First-principles data

| Compound | System | Functional | Remark | Initial-state In 1s core-level binding energy shift relative to the In average in the defect-free film [eV] |
|---|---|---|---|---|
| amorphous InGaZnO$_4$ quenched at 3 K/ps | In atom (neighbours O at 2.09, 2.14, 2.19, 2.22, 2.36 and 2.52 Å; nearest metal Ga at 3.25 Å), defect-free quenched configuration #4 | r²SCAN | not checked against measurements; a learned potential made the glass | 0.19 |